Computed values

With r2SCAN+rVV10, we obtain for monoclinic Hf0.25Zr0.75O2, space group P21/c (fully relaxed Zr24Hf8O64 supercell, one special quasi-random structure) a monoclinic angle of 99.2 degrees and a volume per cation site of 34.83 Å³.
With r2SCAN+rVV10, we obtain for P21/c Hf0.5Zr0.5O2 co-doped with 6.25% Gd on the cation sublattice and 3.12% F on the anion sublattice (fully relaxed Hf15Zr15Gd2O62F2 supercell, one special quasi-random structure) a monoclinic angle of 99.1 degrees and a volume per cation site of 35.17 Å³.
Calculations on O-deficient, Zn-doped monoclinic ZrO2 (P21/c), 9.38% of cation sites holding Zn and 4.69% of O sites empty for charge neutrality (fully relaxed Zr29Zn3O61 supercell, one special quasi-random structure) with r2SCAN+rVV10 yield a monoclinic angle of 99.0 degrees and a volume per cation site of 34.81 Å³.
With r2SCAN+rVV10, we obtain for monoclinic HfO2, space group P21/c (lattice-matched to the polar phase's (001) plane under -3% biaxial strain, in its own preferred orientation by energy) a monoclinic angle of 97.7 degrees, a volume per cation site of 32.90 Å³ and a mean in-plane stress (positive if tensile) of -15.1 GPa.